Calculated properties

Crystal, Space group, System, Theory, Remark, Result
cubic BaZrO3, Pm-3m, "Sc substituting for Ba, 1 in 8", GGA-PBEsol, doubtful, total magnetic moment per cell 0.333 μB; maximum site-projected spin moment 0.150 μB
CdZn4Se2Te3, "Cm, #8", "Te-site P (P_Te) (next to 3 Cd and 1 Zn), 1 in 9", r²SCAN, "doubtful: the moment doesn't fit the electron count, so bands are partly filled on this k-mesh", total magnetic moment per cell 0.553 μB; maximum site-projected spin moment 0.110 μB
moganite (silica), -, "Si-site Zn (Zn_Si) (site 2 of 2), 1 in 18", r²SCAN, -, total magnetic moment per cell 2 μB; maximum site-projected spin moment 0.405 μB
Rb2YScSe4, "P2/m, #10", "Sc-site Zr (Zr_Sc), 1 in 4", GGA-PBEsol, doubtful, total magnetic moment per cell 0.498 μB; maximum site-projected spin moment 0.156 μB
Rb3PtH5, "P4/mbm, #127", "neutral Rb self-interstitial (Rb_i), 36-atom cell", TM, doubtful, total magnetic moment per cell 0.000 μB; maximum site-projected spin moment 0.000 μB
FeIr7, "I4/mmm, #139", "Fe-site Pt (Pt_Fe), 1 in 4", HSEsol, doubtful, total magnetic moment per cell 5.168 μB
YBiCl6, C2, "Se substituting for Cl (site 2 of 3), 1 in 24", optB88-vdW, -, total magnetic moment per cell 1 μB; maximum site-projected spin moment 0.511 μB
Hf2N2Se, "P63/mmc, #194", "N-site Ge (Ge_N), 1 in 16", r²SCAN, -, total magnetic moment per cell 1 μB; maximum site-projected spin moment 0.203 μB
Na4FeO3, Cc, "neutral Na vacancy (site 4 of 4), 32-atom cell", GGA-PBEsol, -, total magnetic moment per cell 15 μB; maximum site-projected spin moment 3.124 μB
Cd6S4SeTe, "P3m1, #156", "neutral Cd monovacancy (V_Cd) (site 1 of 6), 36-atom cell", r²SCAN+D3(BJ)-ATM, "doubtful: the moment doesn't fit the electron count, so bands are partly filled on this k-mesh", total magnetic moment per cell 1.039 μB; maximum site-projected spin moment 0.239 μB
orthorhombic perovskite BTO, -, "Ti-site Ru (Ru_Ti), 1 in 6", DD-RSH-CAM, -, total magnetic moment per cell 2 μB; maximum site-projected spin moment 1.619 μB
CsYbS2, "R-3m, #166", "S-site As (As_S), 1 in 14", GGA-PBEsol, 4f levels left out; 4f moments left out, total magnetic moment per cell 0.998 μB; maximum site-projected spin moment 0.277 μB